Computed values

ordered Cd$_{0.5}$Zn$_{0.5}$S$_{0.5}$Se$_{0.5}$ (space group R3m); PET-OMat-S (machine-learned potential); heat of formation: -0.64 eV atom⁻¹
ordered Zr$_{0.5}$Ti$_{0.5}$Se$_{2}$ (space group P2/m), (100) plane strained biaxially by -3%; PBE+D3(BJ); density of states N(E) averaged over approximately E$_{F}$ ± 0.2 eV: 0.260 states/eV per atom; elastic strain energy: 17.46 meV per atom; ⟨σ$_{∥}$⟩ (tension positive): -4.180 GPa
pyrochlore Sc$_{2}$Si$_{2}$O$_{7}$ (space group Fd-3m), under 6 GPa pressure; rSCAN; harmonic average of the effective mass of holes over crystal directions: 1.395 m0
InAl$_{2}$AsSb$_{2}$ (space group Cm); DFT (LDA); volume: 27.8 Å3/atom